Simulation summary

The reaction Hf* + 4 F* + 4 H2(g) → HfH4(g) + 4 HF(g) at the added Hf atom (originally bonded to 6 F) on HfF4(100) with one added HfF4 unit (1.52 nm² cell) was studied in HSE06-D3(BJ)//r2SCAN+rVV10 (remark: r2SCAN+rVV10 missed its lab check on which materials etch), where its overall reaction energy per atom removed equals 10.50 eV.

Within r2SCAN+rVV10, the etch step Br2(g) → Br (on 1 S) + Br (on 2 Zn) (Br2 breaking its Br-Br bond) on clean zb ZnS(110) slab (1.22 nm² slab cell) (remark: not checked against measurements; a lower path may exist) is found to have an activation barrier (from the adsorbed state) of 0.43 eV, a transition-state energy (relative to the separated reactants) of -0.44 eV and a reverse barrier of 0.03 eV.

Within r2SCAN+rVV10, an isolated Ga adatom on H-covered Si(111) (H bound 1:1 to the top-layer Si atoms) (remark: may depend on the cell and k-mesh) is found to have a distance to the nearest H atom (at its lowest site) of 2.40 Å, a height above the clean surface's outermost atom (at its lowest site) of 0.50 Å and a magnitude of its Hirshfeld spin moment (at its lowest site) of 0.04 μB.

An O atom (bonded to 3 Ga; 3.81 Å from the defect) at an O vacancy (charge +2; the missing O was bonded to 3 Ga; nearest metals Ga at 1.9 Å, Ga at 2.8 Å, Ga at 2.9 Å, Ga at 3.1 Å and Ga at 3.6 Å) in amorphous Ga-Zn oxide (Ga:Zn = 5:1) was studied in r2SCAN meta-GGA (remark: not checked against measurements; a learned potential made the glass; includes a lasting rearrangement of the glass; without the cell's charged background, about 0.2 eV higher per unit of positive charge; with the core hole its sign may differ), where its initial-state O 1s binding-energy shift (relative to its element's mean in the defect-free film) equals -0.61 eV and its initial-state O 1s binding-energy shift (relative to the same atom without the defect) equals -0.53 eV.

A Ga atom (neighbours O at 1.86, 1.88 and 1.94 Å; H at 1.55 Å; nearest metal In at 3.01 Å; 1.55 Å from the defect) at an O vacancy holding one H (charge -1; as H on metal; the missing O was bonded to 1 In and 2 Ga; nearest metals Ga at 1.6 Å, In at 1.7 Å, Ga at 2.1 Å, In at 3.5 Å and In at 3.6 Å) in amorphous In-Ga-Zn oxide (In:Ga:Zn = 4:1:1) was studied in r2SCAN ΔSCF (remark: not checked against measurements; a learned potential made the glass; it may ionize in a larger cell; metals trap two of the electrons, and in HSE06 such forms are almost never as stable as charge +1; without the cell's charged background, about 0.2 eV higher per unit of positive charge), where its core-level Ga 2p binding-energy shift (relative to its element's mean in the defect-free film) equals -0.06 eV.

Within TASK on r2SCAN geometries, α-Ga2O3 (R-3c) doped with Ce on 1.56% of the Ga sites (6.5×10²⁰ cm⁻³) (periodic charge-neutral doping, pristine r2SCAN lattice constants, SOC not included) (remark: not checked against measurements; dopant states pin the Fermi level, so the carrier count is an estimate) is found to have a mean energy of the second-lowest majority-spin Ce f level in the conduction band (above the valence band edge) of 6.05 eV, a bottom of the second-lowest majority-spin Ce f level in the conduction band (above the valence band edge) of 5.86 eV, a top of the second-lowest majority-spin Ce f level in the conduction band (above the valence band edge) of 6.21 eV, a filling of the second-lowest majority-spin Ce f level in the conduction band of 0.0 % and a share on Ce of the second-lowest majority-spin Ce f level in the conduction band of 90 %.

Within optB88-vdW on rev-vdW-DF2 geometries, an ordered monolayer of the thiol C6H5F9S (R-SH → RS* + H*, R = 1H,1H,2H,2H-perfluorohexyl, H* on a surface anion) on bare ZnO(10-10) in the wurtzite structure (2.98 molecules/nm², 1 per cell) (remark: this kind of calculation missed its lab check; such changes were mostly too negative) is found to have a change in work function on coating (the step in the vacuum level, with no band bending) of 0.23 eV.

Within HSE06 hybrid DFT, silicon-site gold (Au_{Si}) in 4H-carborundum (4H polytype, charge 0, spin 3/2, on the hexagonal site of Si, about C3v symmetry, nucleus: C with 4 Si at 1.87 to 1.89 Å, 4.77 Å from the atom with the most spin, mean of 6 alike) is found to have an isotropic ¹³C hyperfine coupling a of 4.70 MHz, an axial ¹³C hyperfine coupling b (A∥ = a + 2b) of 1.54 MHz, a net spin on the atom (in its Voronoi cell) of 0.039 electrons, a net s spin on the atom (in its PAW sphere) of 0.003 electrons and a net p spin on the atom (in its PAW sphere) of 0.024 electrons.